Crystal	System	Method	Surface energy [J/m²]
zinc-blende ScN	(110) facet, 6.8 Å thick layer	PET-OMat-S (machine-learned potential)	1.5